When In2PI (R3m) (at 0.5 GPa) is calculated with PBE+D3(BJ), the hole mass (harmonic mean over directions) is 0.426 m_e.
We ran PBE on Zr4Co7Ge6 (Im-3m) (-1.5% uniaxial strain along [001]) and found that its density of states within about 0.4 eV of the Fermi level is 0.541 states/eV per atom, its energy relative to the unstrained cell is 2.311 meV/atom and its uniaxial stress, positive in tension is -3.420 GPa.
When Y2GaAlN4 (P2/m) is calculated with PET-OMAD-S (machine-learned potential), the lowest optical phonon at the zone centre (negative if imaginary) is 69.34 cm⁻¹.
We ran PET-MAD-S 1.6 (machine-learned potential) on BiGa3N4 (Pm) and found that its lowest optical phonon at the zone centre (negative if imaginary) is 83.45 cm⁻¹.